Calculated properties

crystal & symmetry & system & theory & remark & result \\
\hline
HfO2 & Pca21, No. 29 & nearest-neighbor Ti(Hf)–Al(Hf) pair, charge state 0, total spin 1/2, approximate point group C1 & PBEsol on HSE06 geometries & a lower, rearranged state exists; the electron may be partly the host's own & total spin population on the Al atoms -0.01 electrons; total spin population on the Hf atoms -0.01 electrons; total spin population on the O atoms 1.02 electrons; total spin population on the Ti atoms 0.00 electrons \\
α-cristobalite SiO2(101) slab bearing 4.9 single silanols (≡Si-OH) per square nanometer of surface & - & band of the C-H stretch of CH bonded to two C and Mg (5 modes per cell) at the reacting site after the step O-SiMe3* + MgCp2 → O-Mg(C5H5)* + Si(C5H5)Me3 (earlier: SiMe3(NMe2) binds at O-H and loses NMe2 as HNMe2), 1.6 nm² surface cell & rev-vdW-DF2 & not checked against measurements; the product may have lower forms & infrared intensity I_⊥ (per cell, field perpendicular to the surface plane) 1.1 km/mol \\
first transition state in the aqueous cleavage of the Ge-O bond of Ge(OH)3-OSiH3 (a cluster model of SiGe's oxide) by H3PO4 & - & no further explicit waters, etchant at 1 mol/L, associative path; at this point: Ge-O forms and H transfer & B3LYP-D4/C-PCM & - & Ge–O_LG distance (LG: leaving group) 1.903 Å; imaginary frequency magnitude 436 cm^-1; forming Ge–O bond distance 1.997 Å; entering group–reaction centre–leaving group angle 85 deg \\
bixbyite In2O3 & Ia-3, No. 206 & point defect Cd(In), at the In site with 6 O neighbors (average distance 2.19 Å), spin moment 1 μB in the 0 charge state and 0 μB in the -1 charge state & DD-r2SCAN & the host also self-traps holes; such values missed their lab check & full width at half maximum of the emission band at 0 K for hole capture at charge -1 0.39 eV \\
OH⁻-mediated Si–Ge bond scission in the SiGe model cluster Si(GeH3)(OH)2-GeH3 in water & - & with 6 extra explicit water molecules and 1 M etchant, via an associative route & ωB97M-V/SMD//B3LYP-D4 & this method missed its lab check & G_rel of the reactant complex (RC) at 25 °C, with the infinitely separated reactants set to zero -24.6 kJ mol⁻¹; free energy of TS1 (Si–O formation with H transfer) relative to the isolated reactants at 25 °C 33.0 kJ mol⁻¹; ΔG for forming the first intermediate, an adduct, from the separate reactants at 25 °C -1.1 kJ mol⁻¹; Gibbs free energy of TS2 (Si–Ge bond cleavage) relative to the separated reactants at 25 °C 0.3 kJ mol⁻¹; second-intermediate free energy referenced to the free reactants (bond broken, entering group bonded to the centre, 25 °C) -41.0 kJ mol⁻¹; Gibbs energy ΔG of transition state 3 (hydrogen transfer step) with respect to infinitely separated reactants at 25 °C -29.7 kJ mol⁻¹ \\
amorphous InGaZnO_x (In/Ga/Zn molar ratio 2/1/3) & - & O atom (bonded to 1 In, 1 Ga and 1 Zn; 3.71 Å from the defect) at an O vacancy (charge 0; the missing O was bonded to 1 Ga and 2 Zn; nearest metals Ga at 1.4 Å, Zn at 1.5 Å, Zn at 2.1 Å, Zn at 3.1 Å and In at 3.5 Å) & HSE06 on r2SCAN geometries & such values missed their lab check; a learned potential made the glass & ¹⁷O C_Q 3.82 MHz \\
monoclinic ZrO2 & P21/c, No. 14 & nearest-neighbor V(O)–Y(Zr) pair, global-minimum configuration found for each charge state & HSE06 hybrid DFT & its two charges lie on unlike sites or axes; not checked against measurements & donor level (1+/0) above E_v 3.89 eV; d(E_T − E_V)/dp, +1/0 level -5 meV/GPa; pressure coefficient of the energy separation from the (+1/0) level up to the CBM 2 meV/GPa \\
C interstitial near the polar-face interfaces of SiO2 on 4H-SiC, model 3 & - & 3.6 Å into the 4H-SiC from interface 2, the C face, (000-1), of 4H-SiC against SiO2, bonded to 1 C + 3 Si at charge +2, bonded to 1 C + 3 Si at charge -2 & TASK & one site in one model; the same calculation in HSE06 missed its lab check & effective correlation energy U (negative for negative-U behavior), charge state +1 0.65 eV \\
adsorbate-free α-Al2O3(1-102) & - & etch step *Al + *OH + HF(g) → *Al-F + H2O(g) (HF turning OH into H2O; once the site has reacted with 1 HF), cell area 1.22 nm² & HSE06-D3(BJ)//r2SCAN+rVV10 & not checked against measurements; a better way to the gas may need less; a lower path may exist & ΔE_overall (maximum of later-state minus earlier-state energy, incl. desorption) 3.28 eV \\
wurtzite GaN & - & point defect Ir(Ga), defect charge of +2 & r2SCAN + T-matrix & not checked against measurements; the defect's scattering is probably a little low; a charged defect's resonance can depend on the cell's size & frequency of the lowest phonon-scattering resonance, sharp or broad, determined from scattering phase shifts 2.5 THz \\
the gas-phase protolysis Al(CH3)I2 + HI → AlI3 + CH4 & - & - & transition-state theory with Eckart tunneling on ωB97M-V//ωB97X-D3(BJ) & this method missed its lab check on rates & decadic logarithm of the reaction rate constant in cm³ per molecule per second at 100 °C in the high-pressure limit -18.4; decadic logarithm of the reaction rate constant in cm³ per molecule per second at 200 °C in the high-pressure limit -17.5; decadic logarithm of the reaction rate constant in cm³ per molecule per second at 300 °C in the high-pressure limit -16.9; decadic logarithm of the reaction rate constant in cm³ per molecule per second at 400 °C in the high-pressure limit -16.4 \\
bare (111) face of Cu2O & - & C atom (bonded to 2 H, C and S) of intact adsorbed EtSH, coverage = 0.81/nm2 & PBEsol ΔSCF on r2SCAN+rVV10 geometries & its lab check passed, but had no case like this; another termination may be more stable; the surface is metastable, as it has a lower form; less sure, as electrons probably drifted into a level that the hole pulls down & E_B(C 1s) (adsorbate-free surface E_vac = 0, calibrated to one experimental line) 290.86 eV \\
Si(111), with one OH on each top Si atom & - & reaction O-H* + AlMe3 → O-AlMe2* + CH4 (first ligand exchange), 1.15 nm² cell & HSE06-D3(BJ)//r2SCAN+rVV10 & r2SCAN+rVV10 missed its lab check on barriers & reaction barrier with respect to the adsorbed initial state 0.46 eV; E(TS) − E(separated reactants) -0.68 eV; backward activation energy from the adsorbed product complex 1.48 eV \\
B4 ZnO & - & point defect P(O), total magnetic moment 1 μB for q = 0 and 0 μB for q = -1 & DD-r2SCAN & such values missed their lab check & vertical emission energy for radiative capture of an electron by the defect in charge state 0 0.43 eV; Franck-Condon photoionization energy for electron release from charge -1 1.75 eV; vertical photoluminescence energy for hole capture at charge -1 1.60 eV; vertical absorption energy for exciting a valence band electron to the defect at charge 0 2.92 eV \\
TaSi2 & P6222, No. 180 & one Cl atom captured by the Si monovacancy, 5 Ta and 7 Si around Cl, counting Si vacancy formation relative to pure Si, Cl supplied by HCl with loss of H2 & r2SCAN+rVV10 on rescaled r2SCAN geometries & not checked against measurements & energy of solution ΔE_sol (ZPE not included) 3.69 eV; ΔE_sol (with r2SCAN ZPE correction) 3.69 eV \\
Rh(Me-amd)(CO)2 + Cl2 → Rh(Me-amd)Cl2(CO)2 oxidative addition in the gas phase & - & Me-amd: N,N'-dimethylacetamidinate & transition-state theory with Eckart tunneling on PW6B95-D3(BJ)//ωB97X-D3(BJ) & the same calculation in ωB97M-V missed its lab check on rates; spin-contaminated; may be far slower at low pressure & decadic logarithm of the reaction rate constant in cm³ per molecule per second at 100 °C in the high-pressure limit -17.4; decadic logarithm of the reaction rate constant in cm³ per molecule per second at 200 °C in the high-pressure limit -16.6; decadic logarithm of the reaction rate constant in cm³ per molecule per second at 300 °C in the high-pressure limit -16.0; decadic logarithm of the reaction rate constant in cm³ per molecule per second at 400 °C in the high-pressure limit -15.6 \\
amorphous Ga-Zn oxide (Ga:Zn = 1:5) & - & O atom (bonded to 4 Zn; 2.84 Å from the defect) at interstitial H (charge -1; as H on metal; nearest metals Zn at 1.6 Å, Zn at 1.7 Å, Zn at 2.7 Å, Zn at 2.9 Å and Zn at 3.0 Å) & r2SCAN meta-GGA & such values missed their lab check; a learned potential made the glass; usually not the lowest form at this charge; includes a lasting rearrangement of the glass & ¹⁷O C_Q 3.05 MHz; electric field gradient asymmetry parameter 0.45 \\
short-circuited WN/wz-Zn0.67Mg0.33O/WN heterostructure (N-terminated electrodes, all layers (0001)-oriented) & - & 8 cation planes thick, ordered alloy with zigzag chains of the rarer cation, NiAs-type WN strained to fit the film, abrupt single-domain model, at the interface that the polarization points toward & r2SCAN+rVV10 & not checked against measurements; an electrode reconstructed & interfacial Mg–W contact density (Mg in the film, W in the electrode) 3.7 per nm²; closest Mg(film)···W(electrode) contact 3.15 Å; average Mg(film)–W(electrode) bond length 3.15 Å; interfacial Zn–W contact density (Zn in the film, W in the electrode) 3.7 per nm²; closest Zn(film)···W(electrode) contact 3.32 Å; average Zn(film)–W(electrode) bond length 3.32 Å \\
gaseous AlH2 & - & name: aluminium dihydride & binary-encounter-Bethe (BEB) theory on Hartree-Fock orbitals with an ωB97M-V threshold & this method missed its lab check & maximum total electron ionization cross section σ_max 4.87 Å² \\
surface reaction AlH3Cl(ads) + NiCl(ads) → AlH2Cl(ads) + NiHCl(ads) on Al-terminated Ni2Al3(10-11) & - & - & RPBE//rev-vdW-DF2 & this method puts whole depositions too far uphill & reaction energy E_rxn, non-interacting separate adsorbates 0.08 eV \\
cubic Y2O3 & Ia-3 & Bi on Y's site, charge -1, spin 1/2, on the Y site with 6 O at a mean 2.28 Å, about C3 symmetry, nucleus: O with 4 Y at 2.25 to 2.33 Å, 4.44 Å from the atom with the most spin, mean of 3 alike & r2SCAN on HSE06 geometries & this charge is never the stable one; in a test radical the isotropic part was over 25% off the all-electron value & ¹⁷O isotropic hyperfine coupling constant -1.00 MHz; anisotropic ¹⁷O hyperfine coupling constant b (A∥ = a + 2b) -0.28 MHz \\
wurtzite AlN with Mg on 25% of the cation sites and Zr on 25% of the cation sites, with the dopants confined to every second basal plane & - & stress-free, Al24Mg12Zr12N48 cell & r2SCAN meta-GGA & the same calculation in r2SCAN+rVV10 missed its lab check & ε_∞ perpendicular to c 5.36; ε_zz^∞ (z ∥ c) 5.52 \\
Nb2N & P-31m & V on Nb's site, rich limits set by the pure elements or spontaneous vacancies, ignoring other compounds & optB86b-vdW on r2SCAN geometries & not checked against measurements & dissolution energy of V from bulk V (Nb-rich) 0.31 eV; dissolution energy of V from bulk V (N-rich) -1.27 eV \\
amorphous phase of InGaZnO4 & - & reaction Ga-O + HBr → Ga-Br + H-O of one molecule with one Ga-O bond, one bond selected for low product energy, r = 1.91 Å, CN(attacked Ga) = 5 O, CN(leaving O) = 3 Ga, angles to the bond at the leaving atom 125° and 131° & PBE0-D3(BJ) on r2SCAN+rVV10 geometries & a learned potential made the glass & calculated supercell bandgap at the Γ point prior to insertion of the molecule 3.42 eV \\
gas-phase protolysis MoCp2Cl2 + CH3OH → Mo(CH3O)CpCl2 + CpH & - & - & PBE0-D3(BJ)//ωB97X-D3(BJ) & the same calculation in ωB97M-V missed its lab check on transition metals' reaction enthalpies & enthalpy change of the reaction at 298 K 59.9 kJ mol⁻¹ \\
amorphous InGaZnO_x (In/Ga/Zn molar ratio 1/4/1) & - & O atom (bonded to 2 In and 2 Ga; 2.92 Å from the defect) at interstitial H (charge -1; as H on metal; nearest metals In at 1.9 Å, Ga at 1.9 Å, Zn at 2.6 Å, Ga at 2.8 Å and Zn at 3.1 Å) & LAK on r2SCAN geometries & such values missed their lab check; a learned potential made the glass; usually not the lowest form at this charge; includes a lasting rearrangement of the glass & ¹⁷O C_Q -3.06 MHz \\
gas-phase reaction LaCp2(iBu) → LaCp2 + iBu & - & - & ωB97M-V//PBE0-D3(BJ) & not checked against measurements & Gibbs free energy change of the reaction at 700 K and 1 bar 128 kJ mol⁻¹ \\
free-standing (010) slab of polar orthorhombic (Pca21) ZrO2 with 6 cation layers & - & Ps ∥ c, 2×1 cell, bare, 1 substitutional Ti on the Zr site per 54 Å² cell, dopants in the subsurface (second) cation layer & r2SCAN on r2SCAN+rVV10 geometries & the same calculation in r2SCAN+rVV10 missed its lab check & segregation energy, E(Ti at this site) − E(Ti at film center) -0.317 eV per Ti \\
O-covered buckled-dimer Si0.5Ge0.5(100)-p(2×2) (9.8 O per nm², starting from the bare surface) & - & reaction O(g) → O(surface), 1.23 nm² supercell & RPBE//r2SCAN+rVV10 & r2SCAN+rVV10 missed its lab check on metals; a rebuilt layer, which a real surface needn't reach; one random arrangement of the alloy & mean reaction energy between zero coverage and this coverage -6.45 eV \\
zinc blende SiC & - & nearest-neighbor V(C)–Al(Si) pair, 3C polytype, charge 0, spin 1/2, about Cs symmetry, nucleus: Si with 3 C at 1.86 to 1.91 Å, 3.22 Å from the atom with the most spin, mean of 2 alike & PBEsol on HSE06 geometries & another electronic state than HSE06's & atomic spin population (Voronoi partitioning) 0.031 electrons \\
Nb_Mo in Mo(100) (site depth 4.6 Å) & - & - & r2SCAN+rVV10 on rescaled rev-vdW-DF2 geometries & the same calculation in rev-vdW-DF2 missed its lab check on pure metals & substitutional formation energy E_form (Nb supplied by solid niobium, Mo removed to solid molybdenum) -0.22 eV \\
ordered Hf0.5Zr0.5O2 & Pc, No. 7 & nearest-neighbor Si(Hf)–Si(Hf) pair, polar orthorhombic phase, Hf and Zr in alternate (001) planes, charge +1, spin 1/2, about C1 symmetry, nucleus: Si with 5 O at 1.68 to 1.81 Å, part of the defect, 1.81 Å from the atom with the most spin & r2SCAN on HSE06 geometries & a lower, rearranged state exists; the isotropic part lacks core polarization & ²⁹Si a_iso 30.1 MHz; A_dip(²⁹Si) (A∥ = A_iso + 2A_dip) -0.34 MHz \\